According to r2SCAN+rVV10, the reaction aniline → C6H6N* + H* (by C-H scission) on clean (110) surface of RuO<sub>2</sub> (1.18 nm² cell) (remark: this method missed its lab check on barriers; r2SCAN+rVV10's magnetism here may be an artefact) has an activation energy from the adsorbed state of 0.70 eV and a transition-state energy relative to the separated reactants of -1.80 eV.
According to optB88-vdW//rev-vdW-DF2, the reaction CH<sub>2</sub>CH(a) → C<sub>2</sub>H<sub>2</sub>(a) + H(a) on δ-Ni<sub>2</sub>Si(100), Ni termination, b < a < c axis convention (remark: not checked against measurements) has a reaction energy relative to isolated adsorbed species, without coadsorbate interactions of 0.48 eV.
At the HSE06 on r2SCAN geometries level, a Ga atom (bonded to 4 O; 3.42 Å from the defect) at an O vacancy (charge +2; the missing O was bonded to 2 In and 2 Zn; nearest metals Zn at 2.0 Å, In at 2.4 Å, In at 2.4 Å, Zn at 3.0 Å and Ga at 3.4 Å) in amorphous In-Ga-Zn oxide (In:Ga:Zn = 1:1:2) (remark: such values missed their lab check; a learned potential made the glass; includes a lasting rearrangement of the glass) shows a quadrupole interaction constant C_Q of the ⁷¹Ga nucleus of -12.8 MHz.
At the rev-vdW-DF2 + harmonic transition-state theory level, outward diffusion of O at the Al-terminated RuAl(100) surface (1.4 O atoms/nm², from its most stable site 2.15 to 4.3 Å deep to that up to 2.15 Å deep) (remark: not checked against measurements) shows a log₁₀ rate constant (s⁻¹) at 200 °C of -7.2, a log₁₀ rate constant (s⁻¹) at 300 °C of -3.7 and a log₁₀ rate constant (s⁻¹) at 400 °C of -1.3.